Simulation summary

compound & symmetry & case & theory & remark & result \\
\hline
ordered Hf$_{0.5}$Zr$_{0.5}$N & P4/mmm, No. 123 & - & AM05 & - & near-Fermi-level density of states (DOS, window half-width ≈ 0.2 eV) 0.307 states/eV per atom; mean Fermi velocity ⟨v$_F$⟩ 10.14 10⁵ m/s \\
NbO & Pm$\bar{3}$m, No. 221 & - & DFT-LDA & - & near-Fermi-level density of states (DOS, window half-width ≈ 0.2 eV) 0.392 states/eV per atom; Hill-averaged shear modulus G$_H$ 161.6 GPa; E$_{Hill}$ 406.6 GPa; second-order elastic constant C$_{11}$ 623.1 GPa; second-order elastic constant C$_{12}$ 108.3 GPa; second-order elastic constant C$_{44}$ 117.3 GPa \\
TaVS$_5$ & Amm2, No. 38 & fixed TaNbS$_5$ cell & GGA-PBEsol & - & calculated electronic band gap 0.0 eV \\
Co4GeSi3 & R3 & at 6 GPa & r²SCAN & - & relative volume variation -2.429 % \\
TiF$_2$Cl$_2$ & Cmmm, No. 65 & ε$_{biax}$ = +1% in the (010) plane & r2SCAN+D3(BJ) & doubtful & electron effective mass 1.55 m_e \\
Pt$_6$GaSb & P4/mmm, No. 123 & - & DFT-LDA & - & near-Fermi-level density of states (DOS, window half-width ≈ 0.2 eV) 0.416 states/eV per atom \\
ordered Hf$_{0.25}$Zr$_{0.75}$O$_2$ & R$\bar{3}$m, No. 166 & - & GGA-PBE & - & cell volume per atom 11 Å³ per atom \\
Fe2RhCo & P4/mmm & - & vdW-DF-C09 & - & magnetic moment 2.1 μB/atom \\